DFT-PBEsol run on Ti2NbV2Fe [#12], (100) biaxial strain, ε∥ = -4.5%, ε⊥ = 0 (remark: doubtful: the average over energy may be far from the value at the Fermi level itself, and can even change the other way) finished: density of states N(E) averaged over approximately EF ± 0.2 eV = 0.779 states/eV per atom
WC run on YAuF6 [#148] (remark: doubtful: it relaxed to a cell whose proportions differ from the given one's by over 8%) finished: lowest ω_opt(Γ) (< 0 if imaginary) = -60.83 cm-1